{"compound": "ZnO(0001) (wurtzite, hydroxylated, 5.6 bridging OH/nm²)", "system": "surface O atom (bonded to Zn, and to C of the adsorbate; accepting an H bond from O; 0.6 Å above the adsorbate-free surface's top heavy atom) beside intact adsorbed CO2, surface coverage 0.92 nm⁻²", "method": "r2SCAN+rVV10", "remark": "the slab has an unscreened polarization field; a bond of the surface opens", "bonded O–Zn distance [Å]": 2.02, "O–C bond length to the adsorbate [Å]": 1.32, "acceptor···H separation in the H bond accepted from O–H [Å]": 1.56}